Calculated properties

Crystal & Case & Method & Remark & Infrared intensity per cell for polarization perpendicular to the surface [km/mol] \\
\hline
(101)-oriented alpha-cristobalite SiO$_{2}$ with 4.9 Q3 Si-OH surface sites per nm² & band of the Si-O stretch of OH bonded to Si (mixed with the motion of the slab's own bonds; the lower in wavenumber of 2 such; one mode per cell) at the reacting site before the step O-HfCl3* + H2O → O-HfCl2(OH)* + HCl (earlier: HfCl4 binds at O-H and loses Cl as HCl), cell area 1.6 nm² & rev-vdW-DF2 & not checked against measurements & 21 \\